DFT results

Compound  Space group  Functional  Remark  Relative energy E<sub>rel</sub> (reference: P213 structure) [meV per atom]
NiGe  C2/m  SCAN  doubtful: it includes the strain energy of another functional's geometry  -38.32